r²SCAN+SOC predicts that Sc substituting for Ta in Ta3Al2C (space group P4132) (1 in 12) has a ΔE_sub of 0.13 eV. mBEEF gives a neutral aluminum vacancy (V_Al) (site 1 of 3) in Y-Ag-Al compound Y₂AgAl₈ (space group P4/mmm, #123) (33-atom supercell) a N(E) within ~0.4 eV of E_F of 0.324 states/eV per atom.